crystal  method  remark  unrelaxed W_sep [J m⁻²]  interface distance d [angstrom]  work function Φ of the contact [eV]  shift of the vacuum level caused by the 2D overlayer [eV]
tin diselenide monolayer/ruthenium aluminide (110) interface  r2SCAN+rVV10  the sheet didn't stay whole  4.312  1.968  4.836  0.612
monolayer ZrNCl on Al(100)  r2SCAN+rVV10  -  0.248  3.561  4.385  0.380